manganese gallate (MnGa$_2$O$_4$) in Fd$\bar{3}$m by HSE06 hybrid DFT (remark: not the ground state) → theoretical band gap 2.80 eV
ordered GaP$_{0.75}$As$_{0.25}$ in Pm, neutral P vacancy (site 4 of 6), supercell of 32 atoms by SG4 → theoretical gap between the highest occupied and lowest unoccupied levels 0.000 eV